First-principles data

Cd2ZnS2Se (P3m1) was studied in PW91, where its ΔHf equals -0.66 eV atom⁻¹.

Within SevenNet-0 (machine-learned potential), Ge2In2O5 (P-3m1) (remark: doubtful: it includes the strain energy of another functional's geometry) is found to have a ΔHf of -1.05 eV atom⁻¹.

Within DFT-PBE, LuTaN2F2 (P-4m2) is found to have a ΔHf of -2.23 eV atom⁻¹.

Within PET-MAD-S 1.6 (machine-learned potential), Sr2AuP (Cmcm) is found to have a ΔHf of -0.98 eV atom⁻¹.

Within DFT-PBE, Ge2BiGaTe5 (P3m1) (remark: doubtful: it includes the strain energy of another functional's geometry) is found to have a ΔHf of -0.13 eV atom⁻¹.

Within DFT-PBE, Ga3InO6 (R3) is found to have a ΔHf of -1.71 eV atom⁻¹.

Within PET-OMAD-S (machine-learned potential), Ti3Ge2Si (P63/mmc) is found to have a ΔHf of -0.49 eV atom⁻¹.

Within DFT-PBEsol, GaAlB2N4 (P3m1) is found to have a ΔHf of -0.84 eV atom⁻¹.

SrMnGe3O9 (P-6c2) was studied in PBE+U, where its ΔHf equals -2.24 eV atom⁻¹.

Y2GaAl3N6 (P3m1) was studied in PW91 (remark: doubtful: it includes the strain energy of another functional's geometry), where its ΔHf equals -1.02 eV atom⁻¹.

Within DFT-PBEsol, SnGeSb4Se8 (Cm) is found to have a ΔHf of -0.22 eV atom⁻¹.

trivanadium silicide (Fm-3m) was studied in vdW-DF2 (remark: doubtful: it includes the strain energy of another functional's geometry), where its ΔHf equals -0.10 eV atom⁻¹. Experimentally, V3Si (Pm-3n) has a formation enthalpy of -36.9 kcal/mol (298 K).

Within revPBE+D3(BJ), RbBr (F-43m) is found to have a ΔHf of -1.88 eV atom⁻¹. Experimentally, RbBr (Fm-3m) has a formation enthalpy of -389 kJ/mol (298 K).

Within DFT-PBE, GdHgPb (P63/mmc) is found to have a ΔHf of -0.34 eV atom⁻¹.

Within DFT-PBE, SnGeSiCO8 (Imm2) (remark: doubtful: it includes the strain energy of another functional's geometry) is found to have a ΔHf of -1.38 eV atom⁻¹.

Nb4WSi (P4/mcc) was studied in MACE-MPA-0 (machine-learned potential), where its ΔHf equals -0.13 eV atom⁻¹.